{"formula": "Na3Er3ThTe8", "sg": "R-3m", "xc": "r2SCAN+rVV10", "Er–Te nearest-neighbor distance [angstrom]": 3.05, "Th–Te nearest-neighbor distance [angstrom]": 3.14, "Na–Te nearest-neighbor distance [angstrom]": 3.21}
{"formula": "InCuNb2", "sg": "#123", "xc": "r²SCAN", "Im ε_inter at ħω = 3 eV": 17, "Im ε_inter at ħω = 5 eV": 9.5}
{"formula": "Y2MgRu3", "sg": "P63/mmc", "xc": "r²SCAN", "mean atoms-in-molecules (AIM) charge on Y [e]": 1.50, "mean atoms-in-molecules (AIM) charge on Mg [e]": 1.47, "mean atoms-in-molecules (AIM) charge on Ru [e]": -1.49}
{"formula": "Sn3Y5P", "sg": "#193", "xc": "r²SCAN", "mean atoms-in-molecules (AIM) charge on Y [e]": 1.61, "mean atoms-in-molecules (AIM) charge on Sn [e]": -2.05, "mean atoms-in-molecules (AIM) charge on P [e]": -1.89}
{"formula": "ScHf4Ru5", "sg": "P4/mmm", "xc": "r²SCAN", "density of states at the Fermi level with spin-orbit coupling [per eV per atom]": 0.22, "SOC-corrected cohesive energy [eV/atom]": 6.71}
{"formula": "NaKCsI3", "sg": "#11", "xc": "r2SCAN+rVV10", "Vzz(Cs) [×10²¹ V/m²]": -3.54, "cesium electric field gradient (EFG) asymmetry parameter": 0.34, "absolute value of eQV_zz/h at the cesium nucleus [MHz]": 0.294, "highest NQR transition frequency for Cs [MHz]": 0.062, "Vzz(K) [×10²¹ V/m²]": 0.79, "potassium electric field gradient (EFG) asymmetry parameter": 0.83}
{"formula": "Y5Si2B8", "sg": "#127", "xc": "r²SCAN", "R at λ = 450 nm [%]": 39, "R at λ = 550 nm [%]": 43, "R at λ = 633 nm [%]": 45, "R at λ = 650 nm [%]": 44}
{"formula": "Sr3Si2As4", "sg": "#15", "xc": "r2SCAN+rVV10", "hole effective mass at 9° from the c axis [m₀]": 0.31, "mh at 9° to the (100) plane normal [m₀]": 1.4, "hole effective mass along [010] [m₀]": 2.3}
{"formula": "Ga4Ru2Y3", "sg": "#12", "xc": "r²SCAN", "number of electrons in occupied 4p states per Ga atom": 2.2, "EF-referenced center of mass of the occupied Ga 4p partial DOS [eV]": -2.40}
{"formula": "NbTiSbO6", "sg": "#2", "xc": "r²SCAN", "number of electrons in occupied 5p states per Sb atom": 1.4, "antimony 5p band centre (filled states only, valence band top at zero) [eV]": -3.62, "number of electrons in occupied 2p states per O atom": 4.9, "oxygen 2p band centre (filled states only, valence band top at zero) [eV]": -2.98}
{"formula": "Ni9ZnSi2", "sg": "P4/mmm", "xc": "r²SCAN", "(ρλ)_max (worst transport axis) [×10⁻¹⁶ Ω m²]": 20.1, "transport spin polarisation [%]": 5}
{"formula": "Au3NiSc2", "sg": "#99", "xc": "r²SCAN", "unscreened free-electron (Drude) plasma energy [eV]": 4.27, "minimum unscreened plasma energy over polarizations [eV]": 4.19, "lowest plasmon energy ħω_pl [eV]": 11.66, "αs (opaque sample) [%]": 51, "VLT (10 nm film) [%]": 24, "width of the hyperbolic region [eV]": 0.00}
{"formula": "AuNi3La2Ge4", "sg": "#115", "xc": "r²SCAN", "incompressibility [GPa]": 118}
{"formula": "Pd7GaTe2", "sg": "I4/mmm", "xc": "r²SCAN", "DOS(EF) [per eV per atom]": 0.46}
{"formula": "SnTiS3", "sg": "#11", "xc": "r2SCAN+rVV10", "modulus of elasticity in shear [GPa]": 19.8, "elastic modulus [GPa]": 50.4, "transverse contraction ratio": 0.27, "density ρ [g/cc]": 4.07, "modulus of hydrostatic compression [GPa]": 32.8, "elastic anisotropy index Aᵁ": 2.9}
{"formula": "USrKBr6", "sg": "#163", "xc": "r2SCAN+U shifted to the HSE06 gap", "direct absorption onset at α = 1 μm⁻¹ [eV]": 3.28, "computed excess of the optical onset over the energy gap [eV]": 0.00, "direct absorption onset at α = 10 μm⁻¹ [eV]": 3.55, "direct-transition absorption coefficient α(589 nm) [per μm]": 0.00, "ideal PCE at 0.5 μm absorber thickness (direct transitions only) [%]": 2.0}